{"compound": "Ga2AlAs2Sb", "space_group": "Imm2", "system": "(010) surface, 10.3 Å film", "method": "DFT (PBEsol)", "surface energy [J/m2]": 0.64}
{"compound": "strontium gallium tantalate (Sr2GaTaO6)", "space_group": "I4/m", "system": "(100) surface, film thickness 11.1 Å", "method": "SCAN", "remark": "doubtful: it includes the strain energy of another functional's geometry", "surface energy [J/m2]": 1.44}
{"compound": "molybdenum diphosphide (MoP2)", "space_group": "Cmc2_1", "system": "(010) surface, film thickness 5.6 Å", "method": "DFT (PBEsol)", "surface energy [J/m2]": 1.56}
{"compound": "CsCl-type cobalt monosilicide", "space_group": "Pm-3m", "system": "(110) surface, film thickness 7.8 Å", "method": "PET-OMat-S (machine-learned potential)", "surface energy [J/m2]": 0.80}
{"compound": "Ag1 Au1", "space_group": "R-3m", "system": "(11-20) surface, film thickness 7.3 Å", "method": "PBE+rVV10L", "remark": "doubtful: it includes the strain energy of another functional's geometry", "surface energy [J/m2]": 1.23}
{"compound": "titanium disulfide (TiS2)", "space_group": "I-42d", "system": "(110) surface, film thickness 5.7 Å", "method": "PET-OMat-S (machine-learned potential)", "remark": "doubtful: the cells may differ in a second way, such as a distortion that only some of them made, so their differences needn't come from the stated change", "surface energy [J/m2]": -0.03}
{"compound": "lithium manganese phosphate (LiMnPO4)", "space_group": "I-4", "system": "(100) surface, film thickness 4.8 Å", "method": "DFT-LDA", "remark": "doubtful: it includes the strain energy of another functional's geometry", "surface energy [J/m2]": 0.60}
{"compound": "silver (Ag)", "space_group": "Fm-3m", "system": "(111) surface, film thickness 4.8 Å", "method": "revPBE", "remark": "doubtful: it includes the strain energy of another functional's geometry", "surface energy [J/m2]": 0.61, "experiment": "Ag (Fm-3m): mean surface energy = 1.1 J/m² (solid-vapour, at the melting point)"}
{"compound": "Ag2 O2 Pd1", "space_group": "Immm", "system": "(010) surface, film thickness 9.1 Å", "method": "DFT (PBE)", "surface energy [J/m2]": 0.69}
{"compound": "α-lead fluoride", "space_group": "Pnma", "system": "(010) surface, film thickness 7.8 Å", "method": "PET-MAD-S 1.6 (machine-learned potential)", "surface energy [J/m2]": 0.34}
{"compound": "Ca1 Ga1 N1", "space_group": "P4/nmm", "system": "(100) surface, film thickness 7.1 Å", "method": "PET-MAD-S 1.6 (machine-learned potential)", "surface energy [J/m2]": 1.12}
{"compound": "zinc-blende cadmium sulfide", "system": "(110) surface, film thickness 12.4 Å", "method": "r2SCAN meta-GGA", "surface energy [J/m2]": 0.46}
{"compound": "ordered Cd0.2Zn0.8S", "space_group": "R3m", "system": "(11-20) surface, film thickness 3.8 Å", "method": "MACE-MPA-0 (machine-learned potential)", "surface energy [J/m2]": 0.27}
{"compound": "ordered AlAs0.2Sb0.8", "space_group": "R3m", "system": "(11-20) surface, film thickness 8.6 Å", "method": "PET-OMat-S (machine-learned potential)", "surface energy [J/m2]": 0.53}
{"compound": "perovskite lanthanum scandate", "system": "(001) surface, film thickness 5.6 Å", "method": "DFT (PBE)", "remark": "doubtful: it includes the strain energy of another functional's geometry", "surface energy [J/m2]": 1.14}
{"compound": "manganese phosphide (MnP)", "space_group": "Pnma", "system": "(001) surface, film thickness 11.6 Å", "method": "WC", "remark": "doubtful: it includes the strain energy of another functional's geometry", "surface energy [J/m2]": 2.37}